According to TASK, an O vacancy with 2 N in place of 2 O beside it near the interface of amorphous HfO2 on amorphous In2O3 (0.6 Å into the amorphous In2O3 from interface 1) (remark: one site in one model; shallow levels aren't counted; the defect moves or rebonds away from this site; includes a wider rearrangement of the stack; a more oxidized form may be more stable) has a stable charge with the Fermi level at the VBM of amorphous In2O3 of 6 e.